Simulation summary

crystal, system, theory, remark, "net GPC (Si, 100 °C) [atoms/nm²]", "net GPC (Ti, 100 °C) [atoms/nm²]", "net GPC (Si, 200 °C) [atoms/nm²]", "net GPC (Ti, 200 °C) [atoms/nm²]", "net GPC (Si, 300 °C) [atoms/nm²]", "net GPC (Ti, 300 °C) [atoms/nm²]"
"thermal ALD of TiSi2 on Si-terminated C49-TiSi2(021) (axes a < c < b) from Ti(CH3)2Cp2, then SiH2Cl2", "doses: 10 Pa for 2 s then 100 Pa for 10 s, with 5 s purges", a mean-field microkinetic model on r2SCAN+rVV10//rev-vdW-DF2 (worse than guessing on published processes), "this model missed its lab check; the model has no sink for the precursor's carbon, so any that stays limits growth; some by-products' volatility is assumed; no growth of TiSi2, with solid SiC favoured; that may be false, as this functional puts deposition too far uphill", 0.00, 0.00, 0.00, 0.00, 0.00, 0.00